DFT results

α-cristobalite SiO2(101) with 4.9 single silanols per nm², band of the Si-O stretch of OH bonded to La and Si (mixed with the Si-O stretch of OH bonded to Si; the lower in wavenumber of 2 such; one mode per cell) at the reacting site after the step La-O-H* + HfCl4 → La-O-HfCl3* + HCl (earlier: LaCp3 binds at O-H and loses Cp as CpH, then H2O replaces the grafted group's Cp with OH, releasing CpH (twice)), 1.6 nm² cell; r²SCAN+rVV10 (remark: such values missed their lab check in r2SCAN+rVV10; the product may have lower forms); harmonic wavenumber: 886 cm-1; harmonic wavenumber with D in place of H: 886 cm-1